Computed values

Q: What does r2SCAN give for Pt2AuZn in P4/mmm?
A: The average Bader volume of Pt is 17.4 Å3, the average Bader volume of Au is 16.5 Å3 and the average Bader volume of Zn is 9.8 Å3.

Task: estimate the r2SCAN result for potassium sodium nickel oxide (KNa2NiO2) in P2_1/c, No. 14.
Answer: average Bader volume of K 20.6 Å3, average Bader volume of Na 8.9 Å3, average Bader volume of Ni 22.7 Å3 and average Bader volume of O 18.7 Å3

Task: estimate the r2SCAN result for palladium gold telluride (Pd5Au2Te) in I4/mmm, No. 139.
Answer: average Bader volume of Pd 15.4 Å3, average Bader volume of Au 17.7 Å3 and average Bader volume of Te 18.6 Å3

Q: What does r2SCAN give for Y3PdAg in P-1?
A: The average Bader volume of Y is 19.8 Å3, the average Bader volume of Pd is 33.0 Å3 and the average Bader volume of Ag is 34.9 Å3.

Task: estimate the r2SCAN result for BaLaAu2Sn2 in P-3m1.
Answer: average Bader volume of Ba 29.4 Å3, average Bader volume of La 22.4 Å3, average Bader volume of Au 30.4 Å3 and average Bader volume of Sn 30.9 Å3

Task: estimate the r2SCAN result for Mo2C in Pnnm.
Answer: average Bader volume of Mo 13.9 Å3 and average Bader volume of C 9.3 Å3

Q: What does r2SCAN give for Sc4NiZn3 intermetallic in P4/mmm, No. 123?
A: The average Bader volume of Sc is 11.9 Å3, the average Bader volume of Ni is 22.4 Å3 and the average Bader volume of Zn is 23.9 Å3.

Q: What does r2SCAN give for Zr2Ni3AgAl2 intermetallic in P3m1, No. 156?
A: The average Bader volume of Zr is 14.0 Å3, the average Bader volume of Ni is 18.7 Å3, the average Bader volume of Ag is 21.9 Å3 and the average Bader volume of Al is 9.0 Å3.

Q: What does r2SCAN+U give for calcium vanadium fluoride (CaVF4) in I4_1md, No. 109?
A: The average Bader volume of Ca is 11.7 Å3, the average Bader volume of V is 10.9 Å3 and the average Bader volume of F is 15.5 Å3.

Task: estimate the r2SCAN result for magnesium silicide (Mg9Si5) in R-3, No. 148.
Answer: average Bader volume of Mg 7.0 Å3 and average Bader volume of Si 42.1 Å3

Task: estimate the r2SCAN result for platinum indium selenide (Pt2InSe3) in P-3m1, No. 164.
Answer: average Bader volume of Pt 20.0 Å3, average Bader volume of In 21.2 Å3 and average Bader volume of Se 22.9 Å3

Q: What does r2SCAN give for titanium vanadium gold carbide (Ti2VAuC) in P4/mmm, No. 123?
A: The average Bader volume of Ti is 9.7 Å3, the average Bader volume of V is 10.8 Å3, the average Bader volume of Au is 27.3 Å3 and the average Bader volume of C is 12.4 Å3.

Q: What does r2SCAN+rVV10 give for cesium lithium strontium iodide (CsLiSr2I6) in R3, No. 146?
A: The average Bader volume of Cs is 41.1 Å3, the average Bader volume of Li is 4.8 Å3, the average Bader volume of Sr is 20.8 Å3 and the average Bader volume of I is 58.6 Å3.

Q: What does r2SCAN+rVV10 give for TiS3 (titanium trisulfide) in Cmcm, No. 63?
A: The average Bader volume of Ti is 8.8 Å3 and the average Bader volume of S is 22.2 Å3.

Q: What does r2SCAN give for EuZnB5O10 in P21/c?
A: The average Bader volume of Eu is 14.5 Å3, the average Bader volume of Zn is 9.4 Å3, the average Bader volume of B is 1.3 Å3 and the average Bader volume of O is 12.4 Å3.

Q: What does r2SCAN give for ScTaFe2 intermetallic in P4/mmm, No. 123?
A: The average Bader volume of Sc is 10.5 Å3, the average Bader volume of Ta is 14.5 Å3 and the average Bader volume of Fe is 16.8 Å3.

Task: estimate the r2SCAN result for Sc3Ag2Sn intermetallic in Cmmm, No. 65.
Answer: average Bader volume of Sc 12.5 Å3, average Bader volume of Ag 27.7 Å3 and average Bader volume of Sn 32.4 Å3

Task: estimate the r2SCAN result for Ca3RuIn3Sn2 intermetallic in P-62m, No. 189.
Answer: average Bader volume of Ca 14.7 Å3, average Bader volume of Ru 26.3 Å3, average Bader volume of In 26.4 Å3 and average Bader volume of Sn 38.5 Å3

Task: estimate the r2SCAN result for Au2PdSn intermetallic in P4/mmm, No. 123.
Answer: average Bader volume of Au 18.9 Å3, average Bader volume of Pd 16.7 Å3 and average Bader volume of Sn 16.7 Å3

Task: estimate the r2SCAN+rVV10 result for calcium lanthanum nitride (CaLa2N) in R-3m, No. 166.
Answer: average Bader volume of Ca 31.5 Å3, average Bader volume of La 32.7 Å3 and average Bader volume of N 15.8 Å3

Task: estimate the r2SCAN+rVV10 result for rubidium mercury gold iodide (Rb2HgAuI6) in C2/m, No. 12.
Answer: average Bader volume of Rb 30.3 Å3, average Bader volume of Hg 26.4 Å3, average Bader volume of Au 23.9 Å3 and average Bader volume of I 48.2 Å3

Q: What does r2SCAN+U give for barium neptunium tantalum oxide (Ba2NpTaO6) in C2/m, No. 12?
A: The average Bader volume of Ba is 23.4 Å3, the average Bader volume of Np is 17.9 Å3, the average Bader volume of Ta is 9.0 Å3 and the average Bader volume of O is 14.2 Å3.

Q: What does r2SCAN give for V6MoAl intermetallic in Pm-3, No. 200?
A: The average Bader volume of V is 12.5 Å3, the average Bader volume of Mo is 20.3 Å3 and the average Bader volume of Al is 14.8 Å3.

Task: estimate the r2SCAN result for Ba2Ir4Sn5 intermetallic in Cmcm, No. 63.
Answer: average Bader volume of Ba 27.6 Å3, average Bader volume of Ir 25.0 Å3 and average Bader volume of Sn 22.6 Å3